Simulation summary

Crystal, Space group, System, expt., Method, Remark, Result
monoclinic PdZrMoSe₆, "Cm, monoclinic", "point defect Va_Se⁰ (site 4 of 6), relative to the pure elements, supercell of 27 atoms", -, HSE06, doubtful: it includes the strain energy of another functional's geometry, E_f 0.75 eV
MgY5Sc4, P4/mmm, "(110) surface, 9.7 Å film", -, PBEsol, -, E_surf 1.10 J/m^2
tetragonal Hf₃Te₂, "I4/mmm, tetragonal", -, -, LDA, -, density of states N(E) averaged over approximately EF ± 0.4 eV 0.647 states/eV per atom
(001) orthorhombic CuPtSb surface, "Cmce, orthorhombic", d_slab = 12.9 Å, -, r2SCAN, -, average distance from each atom to its closest neighbor 2.597 Å; height difference between the highest and lowest nuclei in the film 12.57 Å; separation of the closest pair of atoms 2.531 Å
Cu2InGaO4, P-3m1, "Si substituting for Ga, 1 in 4", -, PBEsol, -, substitutional energy -0.35 eV
monoclinic Y₅GaGe₃, "Cm, monoclinic", -, -, N12, doubtful: it includes the strain energy of another functional's geometry, ΔHf -0.82 eV/atom
(110) tetragonal MnCo₄Al₅ surface, "P4/mmm, tetragonal", d_slab = 8.0 Å, -, r2SCAN, doubtful, work function 4.85 eV
TaMoReS6, Cm, "sheet, 2 layers", -, rev-vdW-DF2, doubtful, ionization energy 5.50 eV
monoclinic ZrSn₃S₇Se, "Pm, monoclinic", "point defect Va_S⁰ (site 3 of 7), relative to the pure elements, supercell of 36 atoms", -, BEEF-vdW, doubtful: it includes the strain energy of another functional's geometry, E_f 1.32 eV
monoclinic Rh₂As₂TeSe, "P2₁, monoclinic", -, -, r2SCAN, -, bulk modulus B0 134 GPa
(010) orthorhombic ZnTiO₃ surface, "Cmc2₁, orthorhombic", d_slab = 13.7 Å, bulk ZnTiO3 (R-3): band gap 3.1 eV, HSE06, -, calculated band gap 4.02 eV
hexagonal Cd₃S₂Te, "P6₃mc, hexagonal", -, -, r²SCAN-L, -, calculated band gap 0.30 eV
(101) tetragonal Nb₄CrSi₃ surface, "I4/mcm, tetragonal", d_slab = 4.4 Å, -, PBEsol, -, density of states N(E) averaged over approximately EF ± 0.2 eV 0.829 states/eV per atom
cubic InNiBi, "F-43m, cubic", "point defect Pt_Ni, 1 out of 8", -, PET-OMat-S (machine-learned potential), -, substitutional energy -0.80 eV
cubic Cu₃AsS₄, "P-43m, cubic", "point defect W_As, 1 out of 4", -, r²SCAN+SOC, -, density of states N(E) averaged over approximately EF ± 0.4 eV 0.242 states/eV per atom
tetragonal Zn₂SiGeP₄, "I-4, tetragonal", -, -, HSE12s, -, CBM effective mass 0.65 mₑ
(100) tetragonal YAu₂Ga₂ surface, "P4/nmm, tetragonal", d_slab = 4.3 Å, -, HSE06, "doubtful: the cells may differ in a second way, such as a distortion that only some of them made, so their differences needn't come from the stated change", density of states N(E) averaged over approximately EF ± 0.2 eV 0.600 states/eV per atom
tetragonal Ag₂CuSnS₄, "I-4, tetragonal", -, -, PET-OMat-S (machine-learned potential), -, modulus of rigidity (Hill average) 15.09 GPa; Hill-averaged Young's modulus 41.72 GPa; elastic modulus C11 71.79 GPa; elastic modulus C12 57.03 GPa; elastic modulus C13 52.03 GPa; elastic modulus C33 67.54 GPa
rhombohedral GeTiSe₃, "R-3, rhombohedral", -, -, r2SCAN, -, density of states N(E) averaged over approximately EF ± 0.2 eV 0.521 states/eV per atom; spin polarisation of the electronic states near the Fermi level 67.25 %; maximum site-projected spin moment 0.288 μB
Ba3SiS5, P-43m, -, -, SevenNet-0+D3(BJ) (machine-learned potential), -, bulk modulus B0 40 GPa
CaZn4Al2, I4/mmm, "(101) surface, 12.3 Å film", -, optB86b-vdW, doubtful: it includes the strain energy of another functional's geometry, E_surf 0.94 J/m^2
rhombohedral ordered Hg₀.₅Zn₀.₅O, "R-3m, rhombohedral", -, -, r²SCAN+D3(BJ), doubtful, mh* (harmonic average over directions) 1.258 mₑ
(100) tetragonal SrAuP surface, "I4₁md, tetragonal", d_slab = 4.3 Å, -, HSE06, doubtful: this k-mesh is coarse for a metal, ionization energy 2.19 eV
Zr2Ti5NiSi8, Pm, "neutral O interstitial, 32-atom cell, from the pure elements", -, vdW-DF-cx, doubtful: it includes the strain energy of another functional's geometry, E_f -2.45 eV
(11-20) rhombohedral Ca₄La surface, "R-3m, rhombohedral", d_slab = 5.7 Å, -, PET-OMat-S (machine-learned potential), -, E_surf 0.52 J/m^2
VZn2CdGa3, C2/m, -, -, PBEsol, -, bulk modulus B0 99 GPa
monoclinic In₈Te₃Se₃S₂, "Pm, monoclinic", "point defect Ga_In (site 7 of 8), 1 out of 16", -, r²SCAN+D3(BJ), -, substitutional energy 0.21 eV
trigonal Ta₅NbC₃, "P3m1, trigonal", "point defect Mo_Ta (site 4 of 5), 1 out of 20", -, r²SCAN+SOC, doubtful: it includes the strain energy of another functional's geometry, substitutional energy 0.96 eV
(101) tetragonal Nb₄Mo surface, "I4/m, tetragonal", d_slab = 8.8 Å, -, HISS, -, work function 3.57 eV
orthorhombic YAuOSe, "Cmme, orthorhombic", -, -, r2SCAN, -, length of lattice vector a 5.592 Å; lattice parameter b 5.623 Å; lattice constant c 9.570 Å
tetragonal U₂Pt₂Sn, "P4/mbm, tetragonal", -, -, r²SCAN+SOC, -, density of states N(E) averaged over approximately EF ± 0.4 eV 1.299 states/eV per atom; maximum site-projected spin moment 2.055 μB; max. abs. orbital moment on a single atom 1.398 μB
orthorhombic Ta₃VPt₈Ni₄, "I222, orthorhombic", -, -, r2SCAN, -, density of states N(E) averaged over approximately EF ± 0.4 eV 0.575 states/eV per atom; spin polarisation of the electronic states near the Fermi level 18.42 %; maximum site-projected spin moment 1.351 μB; energy relative to the composition-weighted average of TaPt₂Ni and VPt₂Ni in their I-4m2 forms 0.097 meV/atom